First-principles data

When Mo-on-Mo(110) thermal ALD (MoCl5 → AlH3(N(CH3)3)) (doses: 10 Pa for 2 s then 100 Pa for 10 s, with 5 s purges) is calculated with a mean-field microkinetic model on r2SCAN+rVV10//rev-vdW-DF2 (worse than guessing on published processes) (remark: this model missed its lab check; some by-products' volatility is assumed; saturation is unsure, as dense layers rebuild the surface; the cycles deposit an excess of the co-reactant's metal, off the film's composition, with solid MoC favoured; the co-reactant alone keeps depositing its own metal), the net Mo deposition per ALD cycle at 200 °C is 2.5 atoms/nm² and the net Mo deposition per ALD cycle at 300 °C is 18 atoms/nm². We ran a collision-limit estimate on PBE0-D3(BJ) on the gas-phase reaction RuO4 → RuO3 + O (remark: not checked against measurements) and found that its log10 of an upper bound on the high-pressure rate constant in s⁻¹ at 200 °C is -22.7, its log10 of an upper bound on the high-pressure rate constant in s⁻¹ at 300 °C is -15.6 and its log10 of an upper bound on the high-pressure rate constant in s⁻¹ at 400 °C is -10.6. We ran HSE06 on r2SCAN geometries on an H atom (of a hydroxyl; nearest O at 0.986 and 1.78 Å; its O has Zn at 2.04 Å (which has 4 O), In at 2.29 Å (6 O), In at 2.45 Å (6 O)) at interstitial H (charge -1; as a hydroxyl; nearest metals Zn at 2.4 Å, Ga at 2.7 Å, In at 2.8 Å, In at 2.9 Å and Zn at 3.3 Å) in amorphous InGaZnO4 (remark: such values missed their lab check, which had only other elements; a learned potential made the glass; metals trap two of the electrons, and in HSE06 such forms are almost never as stable as charge +1; includes a lasting rearrangement of the glass) and found that its C_Q(²H) is 0.231 MHz and its electric field gradient asymmetry parameter is 0.03. When an O atom (bonded to 4 Al at 1.83 to 2.01 Å; 2.2 Å from the defect's centre; 2.6 Å into the amorphous Al2O3 from the interface at the Ga face (0001) of Al0.25Ga0.75N) at an O vacancy (charge +2; 0.8 Å into the amorphous Al2O3 from the interface at the Ga face (0001) of Al0.25Ga0.75N) in a stack of Al0.25Ga0.75N(0001)–Al2O3 interface structure is calculated with PBEsol ΔSCF on HSE06 geometries (remark: atoms' shifts narrowly missed their lab check; one small model of the interface; the glass has partly ordered), the O 1s core-level shift with respect to the mean binding energy in the interior of a-Al2O3 without the defect is 1.90 eV, the ΔE_init(O 1s) relative to the mean binding energy inside defect-free a-Al2O3 is 2.05 eV and the O 1s final-state shift, referenced to the mean peak position in the interior of the pristine amorphous Al2O3 is -0.15 eV. We ran HSE06 on interstitial H near the interface of HfO2 on In-terminated InP(001) (0.1 Å into the amorphous HfO2 from interface 2, the lower cation-terminated (001) face of InP against HfO2, bonded to 1 O at charge +1, bonded to 1 O at charge -1) (remark: one site in one model; the H stays a proton, with its electrons on the stack's own atoms; this method missed its lab check) and found that its a_iso (115In, atom with the most spin, q = 0) is 4422.8 MHz. We ran LDA on BaSnO3 in its perovskite form (film orientation: (111), biaxial strain: +2%, SG: R-3c, axes: pseudocubic a ≤ b ≤ c, T: 0 K, single domain, constant strain) (remark: not checked against measurements; functionals give different space groups) and found that its cross-plane relative permittivity εr from the D–E chord between ±1 MV/cm is 20.5, its induced out-of-plane polarisation at a field of 1 MV/cm is 1.73 μC cm⁻² and its electrostatic energy density stored at 1 MV/cm along the film normal is 0.86 J/cm³. When a Zn atom (neighbours O at 1.89, 1.97, 2.07 and 2.10 Å; H at 1.76 Å; nearest metal In at 3.00 Å; 1.76 Å from the defect) at interstitial H (charge 0; as H on metal; nearest metals Zn at 1.8 Å, Zn at 1.8 Å, In at 2.9 Å, In at 3.0 Å and Zn at 3.2 Å) in amorphous oxide of In and Zn in the atomic ratio 1:1 is calculated with r2SCAN (remark: a learned potential made the glass; the structure isn't a minimum in HSE06; this form is never the stable one in HSE06), the s-orbital spin population in the atom's PAW sphere is -0.006 electrons, the p component of the local spin magnetization in the PAW sphere is 0.004 electrons and the on-site d spin population (PAW sphere) is 0.075 electrons. When the reaction Cu* + 2 Cl* + Hhfac(g) → Cu vacancy + CuCl(hfac)(g) + HCl(g) at a top Cu atom (originally bonded to 4 Cl) on CuCl2(001) (periodic surface cell, 1.67 nm² in area) is calculated with rev-vdW-DF2//r2SCAN+rVV10 (remark: r2SCAN+rVV10 missed its lab check on which materials etch; a lower magnetic state may exist; its electronic state is in doubt), the ΔE_rxn per atom removed (overall reaction) is 2.61 eV. When a surface Si atom (bonded to 4 O, and to N of the adsorbate; 1.5 Å below the adsorbate-free surface's top heavy atom) beside intact adsorbed pyridine on dried amorphous SiO2 surface with strained, exposed Si and a free OH density of 1.4 nm⁻² (0.69 nm⁻² coverage) is calculated with r2SCAN+rVV10 (remark: one small patch, and a learned potential made the glass; the surface is metastable, as it has a lower form), the Si-O bond length (min) is 1.70 Å, the longest Si-O bond distance is 1.74 Å and the length of the Si-N bond to the adsorbed species is 1.89 Å. We ran B3LYP-D4/C-PCM on the oxidation of the Ge-H bond in the SiGe cluster model Ge(GeH3)2(SiH3)-H by aqueous peracetic acid (extra explicit H2O: 3, etchant: 1 mol/L, mechanism: one-step oxidation) (remark: this method missed its lab check; B3LYP-D4 and ωB97M-V disagree, so the saddle may be misplaced; ωB97M-V's barriers for Ge and SiGe are far above those from measured etch rates) and found that its ΔG at 25 °C from the lower to the upper of the two points defining the ωB97M-V barrier is 84.6 kJ mol⁻¹. We ran HSE06 at r2SCAN's lattice on B_Si-C_i in diamond cubic silicon (Fd-3m) (q = 0, C2v) and found that its length of the B–C bond at the defect center in a supercell of 64 lattice sites with single-k-point sampling is 1.472 Å. We ran B2GP-PLYP-D3(BJ)//ωB97X-D3(BJ) on the gas-phase ion-pair formation e⁻ + SiMe3(NCO) → SiMe3⁺ + NCO⁻ + e⁻ (remark: not checked against measurements) and found that its thermochemical threshold at 0 K is 8.03 eV. When a surface Al atom (bonded to 3 N, and to Cl of the adsorbate; 1.9 Å below the adsorbate-free surface's top heavy atom) beside reacted Si2Cl6 (split into Cl5H2NSi2 (with NH2 from the slab, with no bond to the surface) and Cl (on Al)) on AlN(0001), with NH2 on three in four of the top Al atoms and NH3 on the rest (coverage 1.00 per nm²) is calculated with PBEsol ΔSCF on r2SCAN+rVV10 geometries (remark: its lab check passed, but had no case like this; the slab has an unscreened polarization field; the slab's own field lowers the top's lines by roughly 0.55 eV against the substrate's; its calibration, in a metal, may not carry over; other products may be lower), the Al 2p3/2 XPS peak position on a binding-energy scale zeroed at the adsorbate-free surface's vacuum level and calibrated with one measured line is 77.39 eV. When dissociative electron capture by gaseous OsOF3 to give OsF3⁻ and atomic oxygen is calculated with PBE0-D3(BJ)//ωB97X-D3(BJ) (remark: not checked against measurements), the thermochemical threshold at 0 K is 2.71 eV. We ran r2SCAN+rVV10 on a 5-layer stack of WSe2 in AbA BcB CbC AcA CbC stacking (stacking notation starts at the bottom, capitals mark anions) (remark: not checked against measurements) and found that its mean on-site electrostatic potential of layer 2 with respect to that of layer 1 (layers labeled from the bottom) is -39.5 mV, its transferred electron density Δn from layer 1 (lower) to layer 2 (upper) is 1.34 ×10¹² cm⁻², its mean on-site electrostatic potential of layer 3 with respect to that of layer 2 (layers labeled from the bottom) is 0.2 mV, its transferred electron density Δn from layer 2 (lower) to layer 3 (upper) is 0.00 ×10¹² cm⁻², its mean on-site electrostatic potential of layer 4 with respect to that of layer 3 (layers labeled from the bottom) is 46.9 mV and its transferred electron density Δn from layer 3 (lower) to layer 4 (upper) is -1.46 ×10¹² cm⁻². When a surface O atom (bonded to H and 2 Ga; 0.1 Å below the adsorbate-free surface's top heavy atom) beside reacted acetic acid (split into C2H3O2 (on Ga) and H (on O)) on bare β-Ga2O3(010) (coverage 0.73 per nm²) is calculated with HSE06 ΔSCF on r2SCAN+rVV10 geometries (remark: its lab check passed, but had no case like this; the surface is metastable, as it has a lower form; other products may be lower), the O 1s XPS peak position on a binding-energy scale zeroed at the adsorbate-free surface's vacuum level and calibrated with one measured line is 538.58 eV and the O 1s CLS relative to the substrate component is 2.29 eV.